| crystal | symmetry | case | functional | strain perpendicular to the (11-20) plane [%] |
|---|---|---|---|---|
| HfCoGe2Si2 | R3m | -3% biaxial strain in the (11-20) plane | PBE | 2.862 |
| Y2ZnO4 | R3m | -4.5% biaxial strain in the (11-20) plane | PBE | 5.232 |
| ordered TiSi0.5Ge0.5 | #187 | +1% (11-20) biaxial strain | PBEsol | -1.704 |
| MgCdHgSe3 | #156 | +0.8% (11-20) biaxial strain | r2SCAN | -0.772 |
| ordered Sn0.375Ge0.375Si0.25 | #156 | +0.5% (11-20) biaxial strain | PBEsol | -0.313 |
| NbSi2C3 | P3m1 | -3.6% biaxial strain in the (11-20) plane | r2SCAN | 2.294 |
| AgPd | P3m1 | +1.2% biaxial strain in the (11-20) plane | PBE | -1.061 |
| wurtzite indium(III) arsenide | - | -0.5% (11-20) biaxial strain | PBEsol | 0.421 |
| Ti2MoAlC2 | P63mc | -2% biaxial strain in the (11-20) plane | r2SCAN | 1.129 |
| CsO3Cl | R3m | -0.75% biaxial strain in the (11-20) plane | PBE | 0.534 |
| 2H-copper indium oxide | #194 | -1.6% (11-20) biaxial strain | PBEsol | 1.777 |
| CoZnTe2 | #156 | -0.75% (11-20) biaxial strain | PBE | 0.667 |
| Y2Ru3Ni | #166 | +3% (11-20) biaxial strain | PBEsol | -3.111 |
| Ru3Ir | #164 | +1% (11-20) biaxial strain | r2SCAN | -0.588 |
| Hf2TiCN2 | #156 | +1% (11-20) biaxial strain | PBE | -0.567 |
| SnGe5N8 | R-3m | -1.6% biaxial strain in the (11-20) plane | r2SCAN | 0.798 |
| Na2ZrWS4 | #187 | +1% (11-20) biaxial strain | PBE | -1.054 |
| Zr2TaNbN4 | P-6m2 | +1.5% biaxial strain in the (11-20) plane | PBE | -0.887 |
| hexagonal yttria | #164 | +1% (11-20) biaxial strain | PBEsol | -0.948 |
| NaNbS2 | P63/mmc | +3% biaxial strain in the (11-20) plane | PBEsol | -1.328 |
| InGa3Al2As6 | #156 | -1% (11-20) biaxial strain | r2SCAN | 0.628 |
| Ti3Mo3Co7 | R3m | -1.5% biaxial strain in the (11-20) plane | r2SCAN | 1.109 |
| TaW2Mo3N6 | P3m1 | +1.5% biaxial strain in the (11-20) plane | PBEsol | -2.046 |
| CoPdNi | #156 | -3% (11-20) biaxial strain | PBE | 2.979 |